Crystal, Space group, Case, Functional, Remark, Result, experimental value
orthorhombic Fe4SeTe3, No. 42, -, DFT-PBE, -, DOS within ~0.4 eV of EF 0.707 states/eV per atom; spin polarization near EF 10.43 %; highest spin moment of any atom 1.913 μB, -
tetragonal PdNiSi2, No. 99, -, PET-OMat-S (machine-learned potential), -, minimum optical phonon frequency ω_min at the Γ point (imaginary modes negative) 143.0 cm⁻¹, -
monoclinic CdMgMoWO8, No. 3, -, DFT (LDA), -, E_form -2.42 eV/atom, -
cubic Al3GaP4, No. 215, -, WC, doubtful: it includes the strain energy of another functional's geometry, mixing energy relative to AlP and GaP in the F-43m structure 2.854 meV/atom, -
hexagonal Ti5Ga3, No. 193, "Zn substituting for Ga, x_Zn = 8.33%", DFT-PBEsol, -, lattice constant a 7.541 Å; c 5.219 Å; ⟨d⟩ from the doped site to its 11 NNs 2.761 Å; volumetric strain based on volume per atom -0.160 %, -
tetragonal SrCaTi2O6, No. 121, "Na substituting for Ca, 1/4 substitution", DFT-r2SCAN, -, lattice constant a 5.449 Å; c 7.800 Å; ⟨d⟩ from the doped site to its 8 NNs 2.674 Å; volumetric strain based on volume per atom 0.273 %, -
cubic CdS, No. 216, -, DFT (LDA), -, "calculated direct gap Eg,dir 1.164 eV", "band gap 2.4 eV (zincblende, 300 K, direct)"
rhombohedral Mg8As4BrCl3, No. 166, -, PBE+D3, -, E_form -1.04 eV/atom, -
MgHf2N3I, P4/mmm, "neutral N vacancy (6-fold site), 28-atom cell", DFT-PBEsol, -, DOS within ~0.4 eV of EF 0.230 states/eV per atom, -
In2Al3As5, Imm2, "(100) surface, 8.3 Å film", DFT-PBEsol, -, valence band maximum below the vacuum level 5.24 eV, -
Zr3Cu3AuPb2, P-62m, -, SevenNet-l3i5 (machine-learned potential), doubtful: the cell and its end members may not have kept one structure, mixing energy relative to Zr3Cu4Pb2 and Zr3Au4Pb2 in the P-62m structure -40.14 meV/atom, -
HfZrC2, P4/mmm, "P substituting for C (next to 2 Hf and 4 Zr), 1 in 16", DFT-r2SCAN, -, DOS within ~0.4 eV of EF 0.140 states/eV per atom, -